When tin monoxide (space group Cmce, no. 64) is calculated with DFT-LDA (remark: doubtful: it includes the strain energy of another functional's geometry), the energy of formation is -1.23 eV/atom. Experiment gives SnO (P4/nmm) a formation enthalpy of -68.4 kcal/mol (single crystal, 298 K).